DFT results

compound; space group; case; method; remark; result
TaVN2; Amm2, #38; +1.6% biaxial strain parallel to (001); LDA; -; N(E) within ~0.2 eV of EF 0.109 states/eV per atom
Sn4As; I4/mmm, #139; using the Bi4As cell parameters; WC; -; N(E) within ~0.2 eV of EF 0.596 states/eV per atom
TiHfCN; P4/mmm, #123; (001) plane strained biaxially by +1.5%, remaining dimensions unchanged; optB88-vdW; -; "N(E) within ~0.2 eV of EF 0.302 states/eV per atom; ⟨vF⟩ 6.501 10⁵ m/s; E_strain 10.42 meV per atom; average in-plane stress (σxx + σyy)/2 (tensile > 0) 9.669 GPa"
WC-type tungsten mononitride; -; -; LDA; -; "N(E) within ~0.2 eV of EF 0.477 states/eV per atom; ⟨vF⟩ 7.483 10⁵ m/s"
K5NBr2; P4/mmm, #123; -; PBE; doubtful; N(E) within ~0.2 eV of EF 0.203 states/eV per atom
NiSbTe4; P2/m, #10; -1.6% biaxial strain parallel to (010); LDA; -; "N(E) within ~0.2 eV of EF 0.595 states/eV per atom; E_strain 4.372 meV per atom; average in-plane stress (σxx + σyy)/2 (tensile > 0) -1.737 GPa"
WReS2Se2; P-6m2, #187; +2.25% biaxial strain parallel to (0001); r²SCAN+rVV10; -; "N(E) within ~0.2 eV of EF 0.609 states/eV per atom; E_strain 9.363 meV per atom; average in-plane stress (σxx + σyy)/2 (tensile > 0) 2.998 GPa"
FeB-type HfSi; Pnma; -; rev-vdW-DF2; -; N(E) within ~0.2 eV of EF 0.221 states/eV per atom
CrSi2 (chromium disilicide); I4/mmm, #139; -; PBE; doubtful; N(E) within ~0.2 eV of EF 0.103 states/eV per atom
WTiO4; P-6m2, #187; -; r²SCAN+D3(BJ)-ATM; doubtful; N(E) within ~0.2 eV of EF 0.142 states/eV per atom
RuCoNiAl; F-43m, #216; -; r2SCAN; doubtful; "N(E) within ~0.2 eV of EF 0.697 states/eV per atom; near-EF spin polarization -51.19 %"
Ta2Nb2CN3; I4/mmm, #139; -1.5% biaxial strain parallel to (001); r2SCAN; -; "N(E) within ~0.2 eV of EF 0.432 states/eV per atom; E_strain 13.08 meV per atom; average in-plane stress (σxx + σyy)/2 (tensile > 0) -13.34 GPa"
LaB2; P6/mmm, #191; (11-20) plane strained biaxially by +3%, remaining dimensions unchanged; PBEsol; -; "N(E) within ~0.2 eV of EF 0.621 states/eV per atom; ⟨vF⟩ 5.043 10⁵ m/s; average in-plane stress (σxx + σyy)/2 (tensile > 0) 7.161 GPa"
Zr2Nb3C2N3; R3m; at 12 GPa; AM05; -; N(E) within ~0.2 eV of EF 0.317 states/eV per atom
LaTiAl2O6; R32, #155; -; PBE; -; "N(E) within ~0.2 eV of EF 0.300 states/eV per atom; near-EF spin polarization 100 %; max. atomic spin moment ms 0.921 Bohr magnetons"
TaWN2; P-6m2, #187; -; LDA; -; "N(E) within ~0.2 eV of EF 0.399 states/eV per atom; ⟨vF⟩ 5.637 10⁵ m/s"